Simulation summary

MgMn$_{2}$P$_{2}$O$_{8}$ (P$\bar{1}$), (001) surface
functional: r2SCAN+U
valence band maximum below the vacuum level: 6.44 eV